Calculated properties

anti-CdI2-type Ti<sub>2</sub>O (#164) by PBEsol => electronic density of states near the Fermi level (within about 0.4 eV) 0.429 states/eV per atom